Computed values

Task: estimate the WC result for the (100) surface of BaAl4 in I4/mmm (13.6 Å film).
Answer: density of states within about 0.2 eV of the Fermi level 0.358 states/eV per atom

Task: estimate the DFT (PBE) result for a (110) film of NiZn (about 8 Å thick, with Hg for the outermost Zn).
Answer: density of states within about 0.2 eV of the Fermi level 0.584 states/eV per atom

Task: estimate the DFT (PBEsol) result for a (11-20) film of CoNiGeSi3 (about 8 Å thick).
Answer: density of states within about 0.2 eV of the Fermi level 0.432 states/eV per atom

Task: estimate the r2SCAN meta-GGA result for a (11-20)-cut slab of Li (about 8 Å thick, with Sc for the outermost Li).
Answer: density of states within about 0.2 eV of the Fermi level 1.672 states/eV per atom

Task: estimate the RPBE result for rutile VO2 in P4_2/mnm.
Answer: density of states within about 0.2 eV of the Fermi level 0.508 states/eV per atom, spin polarisation near the Fermi level 98.61 % and largest spin moment on one atom 1.060 μB

Task: estimate the DFT (PBE) result for the (100) facet of VOTe in Cmmm (6.4 Å film).
Answer: density of states within about 0.2 eV of the Fermi level 0.437 states/eV per atom, spin polarisation near the Fermi level 93.82 % and largest spin moment on one atom 1.232 μB

Q: What does DFT (PBE) give for the (010) facet of NiCu4Al5 in Cm (4.1 Å film) (remark: doubtful)?
A: The density of states within about 0.2 eV of the Fermi level is 0.436 states/eV per atom.

Q: What does r2SCAN meta-GGA give for a (110)-cut slab of Ta (about 14 Å thick)?
A: The density of states within about 0.2 eV of the Fermi level is 1.192 states/eV per atom.

Task: estimate the r2SCAN meta-GGA result for HfTiC2 in R-3m.
Answer: density of states within about 0.2 eV of the Fermi level 0.128 states/eV per atom

Task: estimate the r2SCAN meta-GGA result for a (110)-cut slab of IrV (about 8 Å thick).
Answer: density of states within about 0.2 eV of the Fermi level 1.247 states/eV per atom

Task: estimate the DFT (PBE) result for the (001) facet of TiMo2 in Fmmm (6.6 Å film).
Answer: density of states within about 0.2 eV of the Fermi level 1.166 states/eV per atom

Task: estimate the r2SCAN meta-GGA result for Ni3Te2 in P2_1/m.
Answer: density of states within about 0.2 eV of the Fermi level 0.826 states/eV per atom